DFT results

r2SCAN+SOC gives ZrVN2 (space group P4/mmm) a density of states within about 0.4 eV of the Fermi energy of 0.433 states/eV per atom, a largest atomic spin magnetic moment of 1.908 μ_B and a max. abs. orbital moment on a single atom of 0.013 μ_B.
DFT-PBEsol gives Rb at the K position in a sheet of KOsOCl4 (1 in 4) a density of states within about 0.4 eV of the Fermi energy of 0.603 states/eV per atom, a spin polarization near E_F of -19.62 % and a largest atomic spin magnetic moment of 0.277 μ_B.
DFT-PBEsol predicts that the point defect Zn_Ga in Ga2 La2 Mg1 (space group P4/mbm) (1 of 12 replaced) has a density of states within about 0.4 eV of the Fermi energy of 1.073 states/eV per atom.
r2SCAN+rVV10 predicts that the point defect Ga_Si in Ti₂CSi MAX phase (1 of 8 replaced) has a density of states within about 0.4 eV of the Fermi energy of 0.357 states/eV per atom.
r2SCAN+SOC predicts that Cu1 Sc2 Y1 (space group Cmcm) has a density of states within about 0.4 eV of the Fermi energy of 0.993 states/eV per atom.
DFT-PBEsol predicts that Ta2NbIn2Se6 (space group C2) has a density of states within about 0.4 eV of the Fermi energy of 0.326 states/eV per atom.
rev-vdW-DF2 gives the neutral point defect V_Au (4-fold site) in Au3 Sn1 Sr2 Zn4 (space group P4̄m2) (30-atom supercell) a density of states within about 0.4 eV of the Fermi energy of 0.438 states/eV per atom.
DFT-HSE06 predicts that the neutral point defect V_Pt (site 1 of 3) in La4 Pt3 Zn1 (space group Pmm2) (32-atom supercell) has a density of states within about 0.4 eV of the Fermi energy of 0.683 states/eV per atom.
DFT-PBEsol predicts that Ga substituting for Al in TaIr3Al2 (space group P4/mmm) (1 in 8) has a density of states within about 0.4 eV of the Fermi energy of 0.300 states/eV per atom.
vdW-DF2 gives the point defect Pb_Ca (6-fold site) in Ca5 Ir3 O12 (space group P6̄2m) (1 of 10 replaced) a density of states within about 0.4 eV of the Fermi energy of 0.512 states/eV per atom.
DFT-PBEsol gives Co2 La2 O5 (space group C2/c) a density of states within about 0.4 eV of the Fermi energy of 0.632 states/eV per atom, a spin polarization near E_F of -74.38 % and a largest atomic spin magnetic moment of 1.825 μ_B.
DFT-PBEsol predicts that O12 Sr1 W4 (space group Im3̄m) has a density of states within about 0.4 eV of the Fermi energy of 0.138 states/eV per atom.
BLYP predicts that a neutral Bi vacancy in CaAuBi (space group R-3m) (24-atom cell) has a density of states within about 0.4 eV of the Fermi energy of 0.185 states/eV per atom.
MN15-L gives BaCuSO (space group Pmmm) a density of states within about 0.4 eV of the Fermi energy of 0.353 states/eV per atom.
DFT (LDA) predicts that strontium triarsenide (space group C2/m) has a density of states within about 0.4 eV of the Fermi energy of 0.163 states/eV per atom.
HISS predicts that a neutral La interstitial in La2Au3Al4Ge (space group P-4m2) (30-atom cell) has a density of states within about 0.4 eV of the Fermi energy of 0.265 states/eV per atom.
DFT (LDA) gives Au substituting for Ni (16-fold site) in NbNi5 (space group F-43m) (20% Au) a density of states within about 0.4 eV of the Fermi energy of 0.714 states/eV per atom.
DFT-r2SCAN predicts that the point defect Sc_Ta in Nb2 Ru1 Ta2 (space group I4/mmm) (1 of 10 replaced) has a density of states within about 0.4 eV of the Fermi energy of 0.669 states/eV per atom.
rev-vdW-DF2 predicts that the neutral point defect V_Cu (site 1 of 2) in Cu2 Mg1 (space group P6₃/mmc) (36-atom supercell) has a density of states within about 0.4 eV of the Fermi energy of 0.369 states/eV per atom.
HISS gives In1 Ti1 Zr4 (space group P2/m) a density of states within about 0.4 eV of the Fermi energy of 0.775 states/eV per atom.
DFT-PBEsol gives the neutral point defect V_O in C3 O2 Zr6 (space group C2/m) (33-atom supercell) a density of states within about 0.4 eV of the Fermi energy of 0.326 states/eV per atom.
DFT-r2SCAN gives the neutral point defect Ni_Co in Co2 Ni1 Te4 (space group I4₁/amd) (28-atom supercell) a density of states within about 0.4 eV of the Fermi energy of 0.397 states/eV per atom.
HSEsol predicts that N1 Sc16 Se15 (space group Im3̄m) has a density of states within about 0.4 eV of the Fermi energy of 0.490 states/eV per atom.
r2SCAN+rVV10 gives B2 TiRu (space group Pm-3m) a density of states within about 0.4 eV of the Fermi energy of 0.245 states/eV per atom.
HSE03 gives the neutral point defect V_W (site 2 of 8) in Nb1 Ta3 W8 (space group P3m1) (36-atom supercell) a density of states within about 0.4 eV of the Fermi energy of 0.536 states/eV per atom.
DFT (LDA) gives the point defect Sb_Ge in Cu2Sb-type manganese aluminum germanide (space group P4/nmm) (1 of 8 replaced) a density of states within about 0.4 eV of the Fermi energy of 0.484 states/eV per atom, a spin polarization near E_F of 4.62 %, a total spin magnetic moment of the cell of 18.76 μ_B and a largest atomic spin magnetic moment of 2.660 μ_B.
r2SCAN+rVV10 predicts that Hf8 Ti1 (space group P6/mmm) has a density of states within about 0.4 eV of the Fermi energy of 0.874 states/eV per atom.
DFT (LDA) predicts that Co2 In1 Ir2 Ti2 Zn1 (space group P4̄m2) has a density of states within about 0.4 eV of the Fermi energy of 0.598 states/eV per atom, a spin polarization near E_F of 16.72 % and a largest atomic spin magnetic moment of 0.446 μ_B.
DFT-HSE06 predicts that Co3 Ru3 Ti1 W1 (space group P4̄m2) has a density of states within about 0.4 eV of the Fermi energy of 0.634 states/eV per atom.
rev-vdW-DF2 predicts that Sb2 Ti6 V1 (space group P6̄2m) has a density of states within about 0.4 eV of the Fermi energy of 1.070 states/eV per atom.
AM05 gives B2 Fe1 Ni3 (space group C2) a density of states within about 0.4 eV of the Fermi energy of 0.717 states/eV per atom, a spin polarization near E_F of -25.47 % and a largest atomic spin magnetic moment of 1.844 μ_B.
DFT-r2SCAN predicts that the point defect Zr_V in Mo6 Ti1 V1 (space group P4/mmm) (1 of 4 replaced) has a density of states within about 0.4 eV of the Fermi energy of 0.666 states/eV per atom.